Computed values

## Co7NiCu4 (P3m1), Pd substituting for Co (site 4 of 7), 14.3% Pd
r²SCAN results
remark: doubtful
spin polarisation in the vicinity of the Fermi level: -49.60 %

## Ba₃SrPt (R3̄m), europium replacing strontium (Eu_{Sr}), substitution level 1/7
GGA-PBEsol results
spin polarisation in the vicinity of the Fermi level: 9.10 %
total spin moment ms of the cell: 7.456 μ_B
maximum site-projected spin moment: 7.224 μ_B

## Ta2Co6B (Fm-3m), C substituting for B, 1 in 4
r²SCAN results
remark: doubtful: the average over energy may be far from the value at the Fermi level itself, and can even change the other way
spin polarisation in the vicinity of the Fermi level: -26.96 %

## Sr₂CoO₂Cl₂ (I4/mmm)
GGA-PBEsol results
spin polarisation in the vicinity of the Fermi level: -79.99 %
maximum site-projected spin moment: 2.023 μ_B

## K₂NaLi₃Ni₂O₄ (C222)
GGA-PBEsol results
spin polarisation in the vicinity of the Fermi level: -96.70 %
ω_max(Γ) of the simulation cell: 688.7 cm^-1
maximum site-projected spin moment: 0.731 μ_B

## NiAg₂Cu₅ (R3m), cadmium replacing silver (Cd_{Ag}) (next to 6 Ag and 6 Cu), 12.5% Cd-doped
r²SCAN results
remark: doubtful
spin polarisation in the vicinity of the Fermi level: -26.03 %
total spin moment ms of the cell: 1.559 μ_B
maximum site-projected spin moment: 0.449 μ_B

## FeZn2 (Cmcm), (001) surface, 10.5 Å film
GGA-PBEsol results
remark: doubtful
spin polarisation in the vicinity of the Fermi level: -35.09 %

## MgRuNi₂C (P4/mmm), iron replacing ruthenium (Fe_{Ru}), substitution level 1/6
GGA-PBEsol results
spin polarisation in the vicinity of the Fermi level: -2.99 %
total spin moment ms of the cell: 0.100 μ_B
maximum site-projected spin moment: 0.451 μ_B